{"formula": "C at the coincidence boundary between Ru (0001) and TiN (001)", "case": "one solute per 1.01 nm² of interface, lattice-matched at 16:11 surface cells with a 4.3° twist, mismatch strain of 3.1% and -0.2% taken up by TiN", "xc": "GGA-PBEsol", "remark": "not checked against measurements; an idealized interface, with no sites tried inside the TiN", "segregation energy from an interstitial site in bulk Ru (negative if bound) (most stable site) [eV]": -1.09}